DFT results

* ordered Hf0.5Zr0.5O2 in Pc, no. 7, La_Hf–F_O complex, an ordered alloy, in its lowest form at each charge: HSE06 hybrid DFT (remark: the supercell may bias an open shell's anisotropy; not checked against measurements) algebraically smallest eigenvalue of P_ij, the elastic dipole tensor, in the -1 charge state with E_F at the valence-band edge (positive if the crystal expands) 15.1 eV, median eigenvalue of P_ij for q = -1 and E_F = E_v (positive = lattice expansion) 23.9 eV, largest principal value of the elastic dipole tensor in charge state -1 with the Fermi level at the VBM (positive for lattice expansion) 27.9 eV